[HISS] In8Te2Se3S3, neutral selenium-on-indium antisite (site 7 of 8) in a sheet, 32-atom cell (remark: doubtful: the cell, or its vacuum, may be too small for this result): electron affinity = 4.3 eV
[HSEsol] MgMnP (space group P4/nmm), (100) surface, 5.6 Å film: theoretical E_g = 0.0 eV
[PET-OMAD-S (machine-learned potential)] Cd3SSe2 (space group Cc): formation energy = -0.6 eV atom⁻¹
[PBEsol] AgNiTe2 (space group R-3m), neutral nickel interstitial, 28-atom cell, from the pure elements: ΔE_f = -0.2 eV
[WC] SrRhBi(010) slab (space group P21/m), 9.0 Å film: electron work function = 3.6 eV
[HISS] InAl4P4As (space group R3m), neutral arsenic-site vacancy, 40-atom cell (remark: doubtful): theoretical max. energy gap near E_F = 0.860 eV, total spin moment per cell = 0.500 Bohr magnetons, max. atomic spin moment m_s = 0.055 Bohr magnetons
[HSE06] BaCuPS4(100) slab (space group I-4), 6.8 Å film: electron affinity = 2.4 eV
[PBEsol+SOC] ScTiNi (space group P-62m): electronic DOS in a window of about ±0.2 eV centered on the Fermi energy = 0.753 states/eV per atom
[GAM] Y2OS2(001) slab (space group P21/c), 6.7 Å film: theoretical E_g^dir = 2.651 eV
[PBEsol] TiRuFeGe (space group F-43m), neutral Ge vacancy, 32-atom cell (remark: doubtful: the moment doesn't fit the electron count, so bands are partly filled on this k-mesh): theoretical energy gap between occupied and unoccupied states = 0.000 eV
[HISS] Mo2SSe2Te (space group Cm), sheet, 1 layer: theoretical E_g^dir = 1.957 eV
[BEEF-vdW] CdVO3(100) slab (space group Pnma), 7.1 Å film: VBM depth below vacuum = 3.8 eV
[HSE06] Na2LiScCl6 (space group R3), neutral chlorine-site vacancy (site 2 of 2), 40-atom cell, from the pure elements (remark: doubtful: it includes the strain energy of another functional's geometry): ΔE_f = 4.2 eV
[r2SCAN] ordered Hf0.5Zr0.5N (space group Pmmn): cell parameter a = 3.165 Å, lattice parameter b = 5.454 Å, unit-cell parameter c = 5.485 Å
[PBEsol] Pt3In8Ga(111) slab (space group Pm-3m), 7.4 Å film: electron work function = 4.2 eV
[r²SCAN+SOC] HfSb2 (space group I4/mcm), (101) surface, 6.8 Å film: electronic DOS in a window of about ±0.2 eV centered on the Fermi energy = 0.528 states/eV per atom
[B3LYP] ordered InP0.5As0.5 (space group Pmc21): theoretical E_g = 1.2 eV
[vdW-DF3-opt1] La2Au2Al (space group P4/mbm), (101) surface, 10.8 Å film: electronic DOS in a window of about ±0.2 eV centered on the Fermi energy = 0.739 states/eV per atom
[HSE06] NdCo2B2 (space group I4/mmm): magnetic moment = 0.6 Bohr magnetons per atom [expt.: saturation moment per atom = 0.252 μB]
[r2SCAN] perovskite YTiO3 (space group Pnma), Sc substituting for Y, 1 in 8: total spin moment per cell = 8 Bohr magnetons, max. atomic spin moment m_s = 0.715 Bohr magnetons
[PBEsol] PuIr2 (space group Fd-3m), Ca substituting for Pu, 1 in 8: substitution energy = 0.8 eV
[r2SCAN] InBiTe (space group Pnma): formation energy = -0.3 eV atom⁻¹
[MACE-MPA-0 (machine-learned potential)] UPdGa (space group P31m), neutral palladium-site vacancy (next to 6 Ga and 3 U), 27-atom cell, from the pure elements: ΔE_f = 2.2 eV
[LDA] TaRuCu2 (space group I4/mmm) (remark: doubtful: it includes the strain energy of another functional's geometry): formation energy = -0.1 eV atom⁻¹
[PBEsol] Mg2CuAl, film with its surfaces parallel to the (0001) planes, about 13 Å thick (on the ordered crystal's own axes), with Cd for the outermost Mg: electronic DOS in a window of about ±0.2 eV centered on the Fermi energy = 0.369 states/eV per atom
[HLE17] Fe2Ga2S5 (space group P63/mmc), sheet, 2 layers (remark: not the ground state): degree of spin polarisation around E_F = -97.50 %, max. atomic spin moment m_s = 3.480 Bohr magnetons
[HSE06] chalcopyrite CdSiAs2 (space group I-42d), rhenium dopant on a silicon site, 1 in 8: theoretical energy gap between occupied and unoccupied states = 0.357 eV
[PET-MAD-S 1.6 (machine-learned potential)] In5BN3P3 (space group P3m1): bulk modulus = 98 GPa
[r²SCAN+SOC] Ca2Rh3Zn (space group R-3m), gallium dopant on a zinc site, 1 in 4: substitution energy = -0.8 eV
[PBEsol] V4W3Cr (space group P4/mmm): electronic DOS in a window of about ±0.4 eV centered on the Fermi energy = 0.899 states/eV per atom
[HSE06] Mn2Ag2AsS6(110) slab (space group C2/m), 5.1 Å film (remark: not the ground state): max. atomic spin moment m_s = 3.968 Bohr magnetons
[MACE-MPA-0+D3(BJ) (machine-learned potential)] La3CoGaS7 (space group P63), neutral sulfur-site vacancy (site 3 of 3), 24-atom cell, from the pure elements: ΔE_f = 2.8 eV